tetragonal ScRuSn5 in P4/mmm, tetragonal
functional: DFT-r2SCAN
ρ: 7.685 g/cm³
avg. NN distance rNN: 2.891 Å
unit-cell parameter a: 4.635 Å
c lattice constant: 7.439 Å
average first-shell bond length around the Sn site: 3.153 Å

CsRb2RhO4 in I-4m2, -1% uniaxial strain along [001]
functional: DFT-r2SCAN
largest local spin magnetic moment μ_spin: 0.931 μ_B
strain energy: 0.311 meV atom⁻¹
longitudinal stress in uniaxial tension (+) or compression (−): -0.330 GPa

orthorhombic HfSi3C4 in Amm2, orthorhombic, Pm order
functional: DFT (LDA)
V/N: 11 Å^3/atom

monoclinic HfZrVS6 in Cm, monoclinic, spins alternating (110) planes
functional: rVV10
density of states within about 0.4 eV of the Fermi energy: 0.453 states/eV per atom
largest local spin magnetic moment μ_spin: 0.900 μ_B
energy difference E − EFM (reference initialized as FM): 35.96 meV per V atom

trigonal Ta2Pt3S4Se6 in P3m1, trigonal
functional: r2SCAN-L
remark: doubtful: it includes the strain energy of another functional's geometry
heat of formation: -0.6 eV per atom

triclinic C8H7ClO2Ru in P-1, triclinic
functional: rVV10
V/N: 12 Å^3/atom

cubic CsSrH3 in Pm-3m, cubic, +2% uniaxial strain along [001]
functional: PET-OMat-S (machine-learned potential)
V/N: 24 Å^3/atom

rhombohedral Ba3SiS4O in R3m, rhombohedral, at 1 GPa
functional: DD-PBE0
calculated energy gap: 4.5 eV

tetragonal HfFeBC in P4/nmm, tetragonal, +3% biaxial strain in the (001) plane
functional: PBEsol+DMFT
remark: not the ground state
maximum long-time d-shell magnetic moment in the paramagnetic phase: 0.847 μ_B
max. d-shell μ_inst: 1.903 μ_B
quasiparticle mass renormalization: 2.094

monoclinic ordered Mg0.5Cd0.25Zn0.25Te in Cm, monoclinic
functional: evGW0@r2SCAN
calculated energy gap: 2.8 eV

orthorhombic BaCu2Si in Pmmn, orthorhombic
functional: MACE-MPA-0 (machine-learned potential)
B0: 51 GPa

tetragonal Ta6Mo in I4/mmm, tetragonal, at 6 GPa
functional: PET-OMAD-S (machine-learned potential)
V/N: 17 Å^3/atom

orthorhombic Ba5ZnCd5 in Amm2, orthorhombic, +2% biaxial strain in the (001) plane, other dimensions held
functional: r2SCAN+SOC
density of states within about 0.4 eV of the Fermi energy: 0.881 states/eV per atom

rhombohedral HfSeBr2 in R3m, rhombohedral
functional: DFT-PBEsol
remark: doubtful: it relaxed to a cell whose proportions differ from the given one's by over 8%
average electron effective mass: 1.50 m_e

tetragonal Nd2S2Te in I4/mmm, tetragonal
functional: DFT-PBEsol
largest local spin magnetic moment μ_spin: 2.960 μ_B

Rb2CuPo2 in Ibam
functional: DFT-HSE06
calculated energy gap: 0.0 eV

hexagonal GaB2As3 in P63mc, hexagonal, +0.5% biaxial strain in the (0001) plane
functional: TM
density of states within about 0.4 eV of the Fermi energy: 0.079 states/eV per atom

tetragonal V3WFe2 in P4/mmm, tetragonal
functional: MACE-MPA-0 (machine-learned potential)
remark: without LO-TO splitting
top zone-centre optical mode: 295 cm-1

AgNiI4 in C2, +4.5% shear strain between [010] and [100]
functional: DFT (LDA)
net magnetization: 0.0 μB/atom

orthorhombic ordered Ba0.25Ca0.75S in Cmmm, orthorhombic, P2/m order
functional: DFT-HSE06
calculated energy gap: 3.2 eV

ThCr2Si2-type BaRu2As2 in I4/mmm, on the lattice of BaMn2As2
functional: DFT-PBEsol
density of states within about 0.2 eV of the Fermi energy: 0.480 states/eV per atom

A15 Nb3Al in Pm-3n, -1% uniaxial strain along [001]
functional: TASK
density of states within about 0.2 eV of the Fermi energy: 1.304 states/eV per atom

tetragonal ZrPd8 in I4/mmm, tetragonal, at 2 GPa
functional: GFN1-xTB (tight binding)
V/N: 16 Å^3/atom

tetragonal Ir3Pd2 in I4/mmm, tetragonal
functional: DFT-PBEsol
V/N: 14 Å^3/atom

TiFeN in P4/nmm
functional: SevenNet-l3i5 (machine-learned potential)
V/N: 11 Å^3/atom

orthorhombic PbS in Cmcm, orthorhombic, at 6 GPa
functional: mBJ
median photon energy hν for optical transitions: 3.834 eV

rhombohedral RhFeNi2O6 in R3, rhombohedral, R3 order with 100% unlike pairs
functional: DFT-r2SCAN
density of states within about 0.4 eV of the Fermi energy: 0.338 states/eV per atom
spin polarization P close to the Fermi level: 91.18 %
largest local spin magnetic moment μ_spin: 3.969 μ_B

hexagonal CuCNSe in P63mc, hexagonal
functional: HSE06+BSE
reflectivity at 589 nm: 17.40 %
RI at 589 nm: 2.431

orthorhombic ordered Hg0.5Zn0.5Se0.5Te0.5 in Pmn21, orthorhombic
functional: MS-B86bl
calculated energy gap: 0.0 eV

Zr2AgAuIn4 in Amm2
functional: DFT-HSE06
density of states within about 0.2 eV of the Fermi energy: 0.359 states/eV per atom

GeBiGaTe4, sheet
functional: WC
density of states within about 0.2 eV of the Fermi energy: 0.213 states/eV per atom

cubic Rh7Ag in Fm-3m, cubic
functional: DFT-r2SCAN
heat of formation: 0.2 eV per atom